Calculated properties

Compound & Space group & Functional & Result \\
\hline
AgRuTeO6 & #163 & r2SCAN & sizes of spin moments (with spin-orbit coupling, Ru) 1.42 μB \\
Pu5Ru3 & I4/mcm & r2SCAN & net magnetic moment 3.23 μB/atom \\
NaNiAlF6 & #102 & r2SCAN+U & net magnetic moment 0.00 μB/atom \\
YZn4 & #139 & r2SCAN & unscreened plasma energy of free electrons 4.65 eV; least unscreened plasma energy over polarisations 4.20 eV; lowest plasmon 13.12 eV; plasmonic quality −ε1/ε2 at 633 nm 0.34; sunlight absorbed by an opaque piece 34 %; daylight through a 10 nm film 17 % \\